When MgTe7Zn6 in No. 160 is calculated with vdW-DF2, the calculated smallest direct gap is 1.167 eV.
When Si4TiWZr2 in No. 6 (+1.5% biaxial strain in the (001) plane) is calculated with PET-OMat-S (machine-learned potential), the energy relative to the unstrained cell is 6.798 meV/atom and the mean in-plane stress, positive in tension is 4.271 GPa.
When Fe2Mg4NbRh8Zr in No. 139 is calculated with DFT (r2SCAN) (remark: doubtful: the average over energy may be far from the value at the Fermi level itself, and can even change the other way), the density of states within about 0.4 eV of the Fermi level is 0.274 states/eV per atom and the spin polarisation near the Fermi level is -9.27 %.
When CuZr in Cm (-4.5% uniaxial strain along [001]) is calculated with DFT (PBEsol), the density of states within about 0.2 eV of the Fermi level is 0.972 states/eV per atom, the energy relative to the unstrained cell is 2.328 meV/atom and the uniaxial stress, positive in tension is -1.686 GPa.
We ran PBEsol+DMFT on Ga6NiSr in No. 123 and found that its calculated band gap is 0.00 eV.
We ran GFN1-xTB (tight binding) on GeSe10W4 in No. 164 and found that its volume is 18.8 Å³ per atom.
We ran WC on Ag2AlY in No. 225 and found that its volume is 19.2 Å³ per atom.
We ran hybrid DFT (HSE06) on K2NiF4-type Ca2GeO4 in I4/mmm and found that its electron effective mass is 0.41 electron masses.
We ran DFT (LDA) on CaZnBiSb in I4/mmm (-1% biaxial strain in the (100) plane) and found that its density of states within about 0.2 eV of the Fermi level is 0.179 states/eV per atom.
We ran DFT (PBEsol) on Nb4AlSn in I422 and found that its bulk modulus is 163 GPa.
We ran DFT (r2SCAN) on Pb4S3Se3Sn2 in No. 8 (-1.5% biaxial strain in the (100) plane, other dimensions held) and found that its energy relative to the unstrained cell is 3.336 meV/atom and its mean in-plane stress, positive in tension is -1.272 GPa.
When In8As3Sb5 in C222 is calculated with DFT (r2SCAN), the longest distance from As to its first shell of neighbours is 3.216 Å.
We ran DFT (r2SCAN) on HSY in No. 187 and found that its volume is 15.2 Å³ per atom.
When AgAu3Bi2In3 in No. 20 is calculated with DFT (r2SCAN), the volume is 25.1 Å³ per atom.
When AsFO in No. 4 (started as P1) is calculated with DD-r2SCANH, the calculated smallest direct gap is 7.200 eV.
We ran vdW-DF2 on GaNiO6Si2 in No. 146 (R3 order with 46% unlike pairs) and found that its density of states within about 0.4 eV of the Fermi level is 0.311 states/eV per atom, its spin polarisation near the Fermi level is -75.71 % and its largest spin moment on one atom is 1.218 μB.